Computed values

compound  case  theory  remark  result
the reaction CH3CH(CH3)NH2* → CH3C(CH3)NH2* + H* on Rh(111)  -  r²SCAN+rVV10//rev-vdW-DF2  the same calculation in rev-vdW-DF2 missed its lab check; the slab's lower magnetic state isn't used  barrier height from the adsorbed reactant to the transition state 0.76 eV; transition-state level on the energy profile, with the gas-phase reactant as zero -0.87 eV
dissociation of adsorbed Al(CH3)Cl2 into adsorbed Al(CH3)Cl and an adsorbed Cl atom on Al-terminated γ-TiAl(110)  -  optB88-vdW//rev-vdW-DF2  the same calculation in rev-vdW-DF2 missed its lab check  barrier height from the adsorbed reactant to the transition state 0.23 eV; transition-state level on the energy profile, with the gas-phase reactant as zero -1.50 eV
SiH3SiH2SiH2* → SiH2SiH2* + SiH3* on Ni-terminated δ-Ni2Si(100) (b < a < c)  -  rev-vdW-DF2  this method missed its lab check; an adsorbate has partly split; an earlier saddle may be higher  barrier height from the adsorbed reactant to the transition state 0.18 eV
reaction cyclo[C(CH3)(SiH3)CHCHCHCH]* → (MeCp)* + SiH3* on Sc/Si-terminated ScSi(010) (axes c < a < b)  -  rev-vdW-DF2  this method missed its lab check; the program warned about an electronic state; it probably has a faster way to split  barrier height from the adsorbed reactant to the transition state 0.44 eV; transition-state level on the energy profile, with the gas-phase reactant as zero -1.67 eV
surface reaction Ta(NH)I5* → TaI5* + NH* on the N termination of ε-phase TaN(10-11)  -  r²SCAN+rVV10//rev-vdW-DF2  the same calculation in rev-vdW-DF2 missed its lab check; may include the slab's own magnetism; a pose with a barely broken bond is lower; the path may rise further; the barrier may be far too high, as the path may not begin at the reactant's lowest pose; only an estimate, as no saddle converged; a reactant or product has no intact minimum  barrier height from the adsorbed reactant to the transition state 0.50 eV
the reaction SiH3CH3* → CH3* + SiH3* on Si-terminated tetragonal WSi2(112)  -  rev-vdW-DF2  this method missed its lab check  barrier height from the adsorbed reactant to the transition state 1.21 eV; transition-state level on the energy profile, with the gas-phase reactant as zero 0.90 eV
conversion of adsorbed cyclo[CCCHCHCH] to adsorbed CCHCHCHC on CoAl(110) terminated by both Al and Co  -  optB88-vdW//rev-vdW-DF2  the same calculation in rev-vdW-DF2 missed its lab check  barrier height from the adsorbed reactant to the transition state 0.48 eV
dissociation of adsorbed SiH2OC(CH3)(CHC(CH3)(O)) into adsorbed SiHOC(CH3)(CHC(CH3)(O)) and an adsorbed H atom on the (211) surface of Ir  -  rev-vdW-DF2  this method missed its lab check; a pose with a barely broken bond is lower; the saddle is mainly another motion than the bond's breaking  barrier height from the adsorbed reactant to the transition state 0.21 eV
reaction Co(Me-amd)2* → Co(CH3NC(CH3)NCH2)(Me-amd)* + H* on Co/Si-terminated CoSi(100)  Me-amd: N,N'-dimethylacetamidinate  optB88-vdW//rev-vdW-DF2  the same calculation in rev-vdW-DF2 missed its lab check; the barrier may be too low, as DFT didn't follow the whole path  barrier height from the adsorbed reactant to the transition state 0.87 eV; transition-state level on the energy profile, with the gas-phase reactant as zero -4.03 eV
elementary step CO2* → CO* + O* at the Al/Sc-terminated (111) surface of Al3Sc  -  r²SCAN+rVV10//rev-vdW-DF2  the same calculation in rev-vdW-DF2 missed its lab check  barrier height from the adsorbed reactant to the transition state 0.37 eV; transition-state level on the energy profile, with the gas-phase reactant as zero -0.95 eV
reaction Ru(dmbd)* → Ru(CH3C(CH)C(CH2)CH3)* + H* on Ru(10-11)  dmbd: 2,3-dimethylbutadiene  rev-vdW-DF2  this method missed its lab check  barrier height from the adsorbed reactant to the transition state 0.47 eV
process Ti(NH)I3(a) → Ti(HI)NI2(a) at the N/Ti-terminated TiN(100) surface  -  RPBE//rev-vdW-DF2  -  barrier height from the adsorbed reactant to the transition state 2.47 eV
the reaction MoO3* → MoO2* + O* on Mo(321)  -  optB88-vdW//rev-vdW-DF2  the same calculation in rev-vdW-DF2 missed its lab check  barrier height from the adsorbed reactant to the transition state 0.23 eV; transition-state level on the energy profile, with the gas-phase reactant as zero -7.12 eV
bond scission in adsorbed NHNH to give 2 NH* on W(110)  -  RPBE//rev-vdW-DF2  -  barrier height from the adsorbed reactant to the transition state 0.17 eV; transition-state level on the energy profile, with the gas-phase reactant as zero -2.78 eV
reaction Mo(NH2)(Cp)* → Mo(Cp)* + NH2* on Mo/N-terminated β-Mo2N(001)  -  optB88-vdW//rev-vdW-DF2  the same calculation in rev-vdW-DF2 missed its lab check  barrier height from the adsorbed reactant to the transition state 0.96 eV
Cl atom transfer from adsorbed SiBr2Cl2 to the Si-terminated (112) surface of tetragonal MoSi2, leaving SiBr2Cl*  -  optB88-vdW//rev-vdW-DF2  the same calculation in rev-vdW-DF2 missed its lab check  barrier height from the adsorbed reactant to the transition state 0.68 eV; transition-state level on the energy profile, with the gas-phase reactant as zero 0.08 eV